crystal; space group; system; observed; functional; remark; result
Ni6SiS2; I4mm; -; -; PBEsol; -; formation energy -0.46 eV/atom
Al9Sc2Mg; P4/mmm; W_Sc, substituted fraction x = 1/8; -; HISS; -; density of states within about 0.4 eV of the Fermi level 0.311 states/eV per atom
Y4CS3(100); I4/mmm; 5.4 Å thick; -; HSE06; doubtful: it includes the strain energy of another functional's geometry; surface energy 0.67 J/m2
AgGaSe2; P-4m2; Cd substituting for Ga, 1 in 8; -; PBEsol; -; substitution energy 0.48 eV
ZrP2S6; P4_2/m; Pb_P, substituted fraction x = 1/8; -; PBEsol; -; substitution energy 2.58 eV
TaCu2LiSe4; P-42m; Hf_Ta, substituted fraction x = 1/4; -; PBEsol; -; substitution energy -0.15 eV
ScBr2I; C2/m; Zr_Sc, substituted fraction x = 1/8; -; vdW-DF-C09; doubtful: it includes the strain energy of another functional's geometry; substitution energy 1.86 eV
Ni3Ti-type Pt3Zr(0001); -; 11.5 Å thick; -; r2SCAN+D3(BJ)+SOC; -; work function 5.02 eV
Mn2CuCrO4F4; Immm; -; -; BEEF-vdW; -; net magnetic moment 0.87 μB/atom
HfTiVSe6; Cm; sheet, 1 layer; -; r2SCAN; -; "density of states within about 0.2 eV of the Fermi level 0.333 states/eV per atom; spin polarisation near the Fermi level 69.72 %; largest spin moment on one atom 1.437 μB"
SnPbSSe(10-10); R-3m; 4.8 Å thick; -; PBEsol; doubtful: a label or description may not fit the structure that was computed; theoretical band gap 0.74 eV
MgGeP2; I-42d; -; MgGeP2 (sphalerite, F-43m): band gap 2.0 eV; HSE06; -; "theoretical widest gap near the Fermi level 2.148 eV; theoretical gap between filled and empty levels 2.148 eV"
ordered In0.5Ga0.5S; C2/c; -; -; HSE06; doubtful: it includes the strain energy of another functional's geometry; formation energy -0.61 eV/atom
AlInCu2S2Se2(100); C2; 11.0 Å thick; -; HSE06; -; ionization energy 5.45 eV
SnCuAuAg; -; thin film exposing the (010) face, thickness t ≈ 9 Å (ordered-cell indices); -; PBEsol; -; density of states within about 0.2 eV of the Fermi level 0.320 states/eV per atom
BaSrZn2SiSn(11-20); P3m1; 4.4 Å thick; -; r2SCAN; -; "mean distance to the nearest neighbour 2.685 Å; distance between the film's outermost nuclei 2.708 Å; shortest distance between two atoms 2.302 Å"
ZnTl2SiTe4; I-42m; -; -; r2SCAN; -; mean electron effective mass 0.46 m_e
PtZrSSe3; -; two-dimensional crystal; -; BLYP; doubtful; electron affinity 4.64 eV
M-YTaO4; C2/c; K substituting for Y, 1 in 8; -; HSE06; -; "lattice constant a 7.159 Å; lattice constant b 11.00 Å; lattice constant c 5.110 Å; mean distance from the doped site to its 8 nearest neighbours 2.678 Å; change in volume per atom 3.135 %"
SiBiTe3; R-3; two-dimensional crystal, 1 monolayer; -; LDA; -; ionization energy 5.33 eV
AuFeSb4(001); P2_1/c; 12.9 Å thick; -; LDA; doubtful: it includes the strain energy of another functional's geometry; surface energy 0.67 J/m2
BeK2GeCl6; R3; -; -; PBEsol; doubtful; volume 29.4 Å³/atom
Al16Rh7Ti6; Fm-3m; Ni_Rh (site 1 of 2), substituted fraction x = 1/7; -; vdW-DF-cx; doubtful: it includes the strain energy of another functional's geometry; substitution energy 0.46 eV
Ir2V; I4_1/amd; -; -; PET-OMat-S (machine-learned potential); -; "elastic constant C44 150.9 GPa; Poisson's ratio (Hill average) 0.283; longitudinal speed of sound in a polycrystal 5.339 km/s; transverse speed of sound in a polycrystal 2.938 km/s; elastic Debye temperature 403.6 K"
VCrIrSi; F-43m; In substituting for Si, 25% In; -; PBEsol; -; density of states within about 0.4 eV of the Fermi level 0.682 states/eV per atom
In3Ga3AlSb7; Cm; Cd substituting for In (site 2 of 3), 1 in 9; -; r2SCAN+rVV10; -; substitution energy 0.53 eV
tavorite-type LiPVO4F; -; Mo_V (site 1 of 2), doped with 25% molybdenum; -; r2SCAN; doubtful: differences from other cells or methods may come from unequal k-meshes, smearings or other settings; largest spin moment on one atom 1.943 μB
PbCs4Ge3Sb4; Cm; -; -; BEEF-vdW; doubtful: it includes the strain energy of another functional's geometry; formation energy -0.26 eV/atom
BiY6Se5(010); C2/m; 6.1 Å thick; -; HISS; -; theoretical band gap 0.00 eV
Ni2Ti6N(100); C2/m; 5.0 Å thick; -; r2SCAN; -; density of states within about 0.2 eV of the Fermi level 1.509 states/eV per atom
BiCuBa(11-20); P-6m2; 4.6 Å thick; -; HSE06; -; electron affinity 2.31 eV
Zr3O; P6_322; Re_Zr, substituted fraction x = 1/18; -; PBEsol; -; substitution energy 2.12 eV